First-principles data

Calculations on orthorhombic Sr₃PtAg in No. 65 with r2SCAN yield a field gradient Vzz (Pt) of 8.22 ×10²¹ V/m² and a field gradient's asymmetry (Pt) of 0.68. With r2SCAN with HSE06 band edges, we obtain for Al on Zn's site in MgCd2ZnO4 in Imma (in the growth that favours it most) (remark: further charges may be stable) a formation energy with Fermi level in mid gap of -0.62 eV.